Computed values

With HSE06, we obtain for Rh2PtCoAl4 (R-3m) a calculated electronic band gap of 0.00 eV. Calculations on W2IrNi (Pmm2, No. 25) (uniaxial strain ∥ [100]: -3%) with r2SCAN yield a cell parameter a of 2.646 Å, a lattice parameter b of 4.373 Å, a lattice parameter c of 4.799 Å, a density of 18.50 g cm⁻³, an average nearest-neighbour interatomic distance of 2.646 Å and a distance from tungsten to the closest atom in its first coordination shell of 2.646 Å.